With r2SCAN+rVV10 shifted to the HSE06 gap, we obtain for C₁₀H₁₈O₄Pb (P1̄) a threshold energy for direct absorption of 1 per micrometer of 5.77 eV, a theoretical absorption threshold measured from the band-gap energy of 0.20 eV, a threshold energy for direct absorption of 10 per micrometer of 5.93 eV, a direct absorption coefficient at 589 nm of 0.00 per μm and an ideal solar cell efficiency for a 0.5 μm thick absorber with direct absorption only of 0.0 %.